| Compound | Symmetry | System | Functional | Remark | Electron effective mass [m_0] |
|---|---|---|---|---|---|
| RbKCu2O4 | No. 38 | - | PBEsol | - | 1.34 |
| Sc2TiSiO7 | Cm | - | rev-vdW-DF2+U | - | 2.54 |
| BiSbI6 | No. 146 | - | r²SCAN+rVV10 | - | 0.52 |
| TiAsCl | No. 156 | - | r²SCAN+rVV10 | doubtful | 5.15 |
| Zn3WN4 | No. 31 | - | r2SCAN | doubtful | 0.83 |
| TlInBi2F8 | No. 8 | - | mBJ | doubtful | 0.99 |
| HfSiC2 | R3m | - | PBE | doubtful | 0.47 |
| quartz-type GeO2 | - | - | PBEsol | - | 0.40 |
| In5AlAs4P2 | No. 25 | - | r2SCAN | - | 0.05 |
| KNbS3 | No. 160 | - | PBEsol | doubtful: the gap is so narrow that the bands may be inverted | 0.42 |
| AlSe | No. 12 | ultrathin sheet, layer count 2 | rev-vdW-DF2 | - | 0.38 |
| BiSb3Se2TeS3 | No. 8 | - | PBE+D3(BJ) | doubtful: the gap is so narrow that the bands may be inverted | 0.39 |